Computed values

Q: What does SevenNet-0 (machine-learned potential) give for tetragonal HfSnO$_{2}$S in P4/mmm?
A: The elastic stiffness c44 is 25.84 GPa, the ν$_{H}$ is 0.303, the longitudinal acoustic velocity (polycrystalline average) is 5.442 km s⁻¹, the shear sound speed (polycrystalline) is 2.892 km s⁻¹ and the Debye temperature from elastic constants is 373.2 K.

Q: What does SevenNet-l3i5+D3(BJ) (machine-learned potential) give for anti-Ruddlesden-Popper Sr$_{4}$Sb$_{2}$O in I4/mmm?
A: The elastic stiffness c44 is 14.95 GPa, the ν$_{H}$ is 0.298, the longitudinal acoustic velocity (polycrystalline average) is 3.788 km s⁻¹, the shear sound speed (polycrystalline) is 2.031 km s⁻¹ and the Debye temperature from elastic constants is 217.7 K.

Task: estimate the PET-OMat-S (machine-learned potential) result for rhombohedral Ru$_{4}$GeSi$_{3}$ in R3.
Answer: elastic stiffness c44 74.40 GPa

Task: estimate the PET-OMat-S (machine-learned potential) result for RuCuAl2 in P4/mmm.
Answer: elastic stiffness c44 99.11 GPa, ν$_{H}$ 0.264, longitudinal acoustic velocity (polycrystalline average) 6.308 km s⁻¹, shear sound speed (polycrystalline) 3.574 km s⁻¹ and Debye temperature from elastic constants 497.9 K

Q: What does DFT (PBE) give for In4NP3 in R3m?
A: The elastic stiffness c44 is 27.27 GPa.

Task: estimate the MACE-MPA-0 (machine-learned potential) result for rhombohedral WHfCN in R3m.
Answer: elastic stiffness c44 143.9 GPa, ν$_{H}$ 0.319, longitudinal acoustic velocity (polycrystalline average) 5.453 km s⁻¹, shear sound speed (polycrystalline) 2.809 km s⁻¹ and Debye temperature from elastic constants 420.5 K

Q: What does DFT (r2SCAN) give for AuCu3-type Ga$_{3}$Sc?
A: The elastic stiffness c44 is 38.29 GPa, the ν$_{H}$ is 0.281, the longitudinal acoustic velocity (polycrystalline average) is 4.706 km s⁻¹, the shear sound speed (polycrystalline) is 2.598 km s⁻¹ and the Debye temperature from elastic constants is 335.5 K.

Q: What does EAM (force field) give for Co6Ag in P-3m1?
A: The elastic stiffness c44 is 51.93 GPa, the ν$_{H}$ is 0.350, the longitudinal acoustic velocity (polycrystalline average) is 5.106 km s⁻¹, the shear sound speed (polycrystalline) is 2.456 km s⁻¹ and the Debye temperature from elastic constants is 358.1 K.

Q: What does GFN1-xTB (tight binding) give for trigonal AlIn$_{2}$P$_{2}$As in P3m1?
A: The elastic stiffness c44 is 16.75 GPa.

Q: What does PET-MAD-S 1.6+D3(BJ) (machine-learned potential) give for trigonal AlTlPAs in P3m1 (on the lattice of InAlPAs)?
A: The elastic stiffness c44 is 22.14 GPa, the ν$_{H}$ is 0.336, the longitudinal acoustic velocity (polycrystalline average) is 4.384 km s⁻¹, the shear sound speed (polycrystalline) is 2.181 km s⁻¹ and the Debye temperature from elastic constants is 252.8 K.

Task: estimate the PET-OMat-S+D3(BJ) (machine-learned potential) result for TaVMo2O11 in R3m.
Answer: elastic stiffness c44 25.48 GPa and ν$_{H}$ 0.296

Q: What does MACE-MPA-0 (machine-learned potential) give for rhombohedral VSc$_{4}$N$_{5}$ in R$\bar{3}$m?
A: The elastic stiffness c44 is 142.3 GPa, the ν$_{H}$ is 0.214, the longitudinal acoustic velocity (polycrystalline average) is 9.466 km s⁻¹, the shear sound speed (polycrystalline) is 5.711 km s⁻¹ and the Debye temperature from elastic constants is 850.3 K.

Q: What does PET-MAD-S 1.6 (machine-learned potential) give for trigonal SnGe$_{2}$S$_{3}$ in P$\bar{3}$m1?
A: The elastic stiffness c44 is 52.23 GPa.

Q: What does RPBE give for ZnGeN2 in R3m?
A: The elastic stiffness c44 is 64.37 GPa.

Task: estimate the PET-OMat-S (machine-learned potential) result for trigonal PbAs$_{2}$O$_{6}$ in P$\bar{3}$1m.
Answer: elastic stiffness c44 40.51 GPa, ν$_{H}$ 0.291, longitudinal acoustic velocity (polycrystalline average) 5.462 km s⁻¹, shear sound speed (polycrystalline) 2.963 km s⁻¹ and Debye temperature from elastic constants 415.9 K

Q: What does PET-OMat-S (machine-learned potential) give for rhombohedral AlZr$_{3}$Ti$_{2}$ in R32?
A: The elastic stiffness c44 is 38.45 GPa.